Calculated properties

Compound  Symmetry  System  Functional  Remark  Result
TaN (tantalum mononitride)  P-6m2, #187  B trapped at a vacancy of Ta, B at a site neighboring 2 N  RPBE on rescaled r²SCAN geometries  not checked against measurements  vacancy trapping energy of interstitial boron neglecting zero-point energy (positive when trapping is favorable) 3.48 eV; vacancy trap binding energy for the boron interstitial (attraction positive, r2SCAN ZPVE included) 3.48 eV
TiSi (titanium monosilicide)  Pnma, #62  B trapped at a vacancy of Ti, B coordinated by 3 Si and 6 Ti, host Si displaced from the lattice sites  PBEsol on rescaled r²SCAN geometries  not checked against measurements  vacancy trapping energy of interstitial boron neglecting zero-point energy (positive when trapping is favorable) 1.38 eV; vacancy trap binding energy for the boron interstitial (attraction positive, r2SCAN ZPVE included) 1.40 eV
OsAl  Pm-3m  B trapped at a vacancy of Os, B next to 7 Os and 1 Al, one Al atom moved from its own site to a site of Os  r²SCAN+rVV10 on rescaled r²SCAN geometries  not checked against measurements  vacancy trapping energy of interstitial boron neglecting zero-point energy (positive when trapping is favorable) 0.77 eV; vacancy trap binding energy for the boron interstitial (attraction positive, r2SCAN ZPVE included) 0.85 eV
TiN (titanium mononitride)  Fm-3m, #225  B trapped at a vacancy of N, B at a site neighboring 6 Ti  DFT (r2SCAN)  not checked against measurements  vacancy trapping energy of interstitial boron neglecting zero-point energy (positive when trapping is favorable) 5.83 eV; ZPE-corrected binding energy of interstitial boron to the vacancy (positive for attraction) 5.84 eV
RhSi (rhodium silicide)  Pnma, #62  B trapped at a vacancy of Rh, 3 Si and 2 Rh around the boron atom  PBEsol on rescaled r²SCAN geometries  not checked against measurements  vacancy trapping energy of interstitial boron neglecting zero-point energy (positive when trapping is favorable) 0.53 eV; vacancy trap binding energy for the boron interstitial (attraction positive, r2SCAN ZPVE included) 0.53 eV
CuAl<sub>2</sub> (copper dialuminide)  I4/mcm, #140  B trapped at a vacancy of Cu, 2 Cu and 8 Al around the boron atom  RPBE on rescaled r²SCAN geometries  not checked against measurements  vacancy trapping energy of interstitial boron neglecting zero-point energy (positive when trapping is favorable) 0.45 eV; vacancy trap binding energy for the boron interstitial (attraction positive, r2SCAN ZPVE included) 0.49 eV
CoAl  Pm-3m  B trapped at a vacancy of Al, B next to 8 Co and 6 Al  r²SCAN+rVV10 on rescaled r²SCAN geometries  not checked against measurements; run without spin, though r2SCAN would give the crystal moments  vacancy trapping energy of interstitial boron neglecting zero-point energy (positive when trapping is favorable) 4.59 eV; vacancy trap binding energy for the boron interstitial (attraction positive, r2SCAN ZPVE included) 4.69 eV
TiAl  P4/mmm  B trapped at a vacancy of Ti, B next to 4 Ti and 8 Al  DFT (r2SCAN)  not checked against measurements; run without spin, though r2SCAN would give the crystal moments; it has a very soft mode at the vacancy, so its vibrations are rough  ZPE-corrected binding energy of interstitial boron to the vacancy (positive for attraction) 0.32 eV
WSi<sub>2</sub> (tungsten disilicide)  I4/mmm, #139  B trapped at a vacancy of Si, 5 Si and 5 W around the boron atom  PBEsol on rescaled r²SCAN geometries  not checked against measurements  vacancy trapping energy of interstitial boron neglecting zero-point energy (positive when trapping is favorable) 3.45 eV; vacancy trap binding energy for the boron interstitial (attraction positive, r2SCAN ZPVE included) 3.51 eV
RhAl  Pm-3m  B trapped at a vacancy of Al, B next to 4 Rh and 1 Al  r²SCAN+rVV10 on rescaled r²SCAN geometries  not checked against measurements  vacancy trapping energy of interstitial boron neglecting zero-point energy (positive when trapping is favorable) 2.99 eV; vacancy trap binding energy for the boron interstitial (attraction positive, r2SCAN ZPVE included) 3.05 eV
Ni<sub>3</sub>Al (trinickel aluminide)  Pm-3m, #221  B trapped at a vacancy of Ni, B at a site neighboring 5 Ni  r²SCAN+rVV10 on rescaled r²SCAN geometries  not checked against measurements; run without spin, though r2SCAN would give the crystal moments  vacancy trapping energy of interstitial boron neglecting zero-point energy (positive when trapping is favorable) 0.50 eV; vacancy trap binding energy for the boron interstitial (attraction positive, r2SCAN ZPVE included) 0.52 eV
Al<sub>3</sub>Sc (scandium trialuminide)  Pm-3m, #221  B trapped at a vacancy of Sc, 4 Al and 1 Sc around the boron atom  PBEsol on rescaled r²SCAN geometries  not checked against measurements; a site further from the vacancy may bind it more  vacancy trapping energy of interstitial boron neglecting zero-point energy (positive when trapping is favorable) 0.02 eV; vacancy trap binding energy for the boron interstitial (attraction positive, r2SCAN ZPVE included) 0.05 eV
Ti2AlC  P63/mmc  B trapped at a vacancy of Al, B next to 4 Al and 4 Ti  DFT (r2SCAN)  not checked against measurements  vacancy trapping energy of interstitial boron neglecting zero-point energy (positive when trapping is favorable) 0.89 eV; ZPE-corrected binding energy of interstitial boron to the vacancy (positive for attraction) 0.92 eV
W (tungsten)  Im-3m, #229  B trapped at a vacancy, B at a site neighboring 5 W  PBEsol on rescaled r²SCAN geometries  not checked against measurements  vacancy trapping energy of interstitial boron neglecting zero-point energy (positive when trapping is favorable) 2.92 eV; vacancy trap binding energy for the boron interstitial (attraction positive, r2SCAN ZPVE included) 3.00 eV
RuAl (ruthenium aluminide)  Pm-3m, #221  B trapped at a vacancy of Ru, B with 7 Ru and 1 Al neighbors, one Al leaving its site to form the antisite Al_Ru  RPBE on rescaled r²SCAN geometries  not checked against measurements  vacancy trapping energy of interstitial boron neglecting zero-point energy (positive when trapping is favorable) 0.63 eV; vacancy trap binding energy for the boron interstitial (attraction positive, r2SCAN ZPVE included) 0.71 eV
Co  P63/mmc  B trapped at a vacancy, ferromagnetic, B next to 12 Co  RPBE  not checked against measurements  vacancy trapping energy of interstitial boron neglecting zero-point energy (positive when trapping is favorable) 1.39 eV; ZPE-corrected binding energy of interstitial boron to the vacancy (positive for attraction) 1.49 eV